With DFT-HSE06, we obtain for CdHg2Zn2Te5 in R3m a computed bandgap energy of 0.75 eV.